L-SbOF [Pnma], holes / r2SCAN+SOC / S at carrier concentration 1e+18 cm⁻³ and T = 600 K: 626 uV/K / S at carrier concentration 1e+19 cm⁻³ and T = 600 K: 428 uV/K / S at carrier concentration 1e+20 cm⁻³ and T = 600 K: 234 uV/K / S at carrier concentration 1e+21 cm⁻³ and T = 600 K: 77 uV/K
GaInZnTeS3 [P1], CB electrons / r2SCAN+SOC / S at carrier concentration 1e+18 cm⁻³ and T = 600 K: -399 uV/K / S at carrier concentration 1e+19 cm⁻³ and T = 600 K: -212 uV/K / S at carrier concentration 1e+20 cm⁻³ and T = 600 K: -92 uV/K
ZrAl3-type InPd3, CB electrons / r2SCAN+SOC (remark: The undoped crystal's own electrons and holes change the coefficient by 10 μV/K or more up to 10²¹ per cm³ at 300 K, up to 10²¹ at 600 K and up to 10²¹ at 900 K, and the second set's often at heavier doping and lower temperature too. Those values, of which some even have their sign reversed, hang on the overlap, and on giving electrons and holes the same relaxation time) / S at carrier concentration 1e+18 cm⁻³ and T = 600 K: 0 uV/K / S at carrier concentration 1e+19 cm⁻³ and T = 600 K: 0 uV/K / S at carrier concentration 1e+20 cm⁻³ and T = 600 K: 0 uV/K / S at carrier concentration 1e+21 cm⁻³ and T = 600 K: -7 uV/K
ZnBaGe [P6_3/mmc], CB electrons / r2SCAN+SOC (remark: The undoped crystal's own electrons and holes change the coefficient by 10 μV/K or more up to 10²¹ per cm³ at 300 K, up to 10²¹ at 600 K and up to 10²¹ at 900 K, and the second set's often at heavier doping and lower temperature too. Those values hang on the overlap, and on giving electrons and holes the same relaxation time. r2SCAN can close a real gap. HSE06 gives these bands no gap) / S at carrier concentration 1e+18 cm⁻³ and T = 600 K: -4 uV/K / S at carrier concentration 1e+19 cm⁻³ and T = 600 K: -4 uV/K / S at carrier concentration 1e+20 cm⁻³ and T = 600 K: -5 uV/K / S at carrier concentration 1e+21 cm⁻³ and T = 600 K: -13 uV/K
pyrargyrite Ag3SbS3 [R3c], holes / HSE06+SOC / S at carrier concentration 1e+18 cm⁻³ and T = 600 K: 488 uV/K / S at carrier concentration 1e+19 cm⁻³ and T = 600 K: 293 uV/K / S at carrier concentration 1e+20 cm⁻³ and T = 600 K: 121 uV/K
TmBi2O4I [P4/mmm], holes / r2SCAN+SOC / S at carrier concentration 1e+18 cm⁻³ and T = 600 K: 679 uV/K / S at carrier concentration 1e+19 cm⁻³ and T = 600 K: 480 uV/K / S at carrier concentration 1e+20 cm⁻³ and T = 600 K: 283 uV/K / S at carrier concentration 1e+21 cm⁻³ and T = 600 K: 104 uV/K
BaSrAg2As2 [P-3m1], holes / r2SCAN+SOC (remark: The undoped crystal's own electrons and holes change the coefficient by 10 μV/K or more up to 10¹⁸ per cm³ at 600 K and up to 10¹⁹ at 900 K, and the second set's often at heavier doping and lower temperature too. Those values hang on the gap, and on giving electrons and holes the same relaxation time. r2SCAN usually makes a gap too narrow. HSE06 gives these bands a gap of 0.52 eV) / S at carrier concentration 1e+18 cm⁻³ and T = 600 K: 227 uV/K / S at carrier concentration 1e+19 cm⁻³ and T = 600 K: 249 uV/K / S at carrier concentration 1e+20 cm⁻³ and T = 600 K: 108 uV/K
MoLiRbO4 [Cc], p-type carriers / HSE06+SOC (remark: The holes are so heavy that they may hop rather than move in bands, which the calculation assumes) / S at carrier concentration 1e+18 cm⁻³ and T = 600 K: 821 uV/K / S at carrier concentration 1e+19 cm⁻³ and T = 600 K: 623 uV/K / S at carrier concentration 1e+20 cm⁻³ and T = 600 K: 424 uV/K / S at carrier concentration 1e+21 cm⁻³ and T = 600 K: 228 uV/K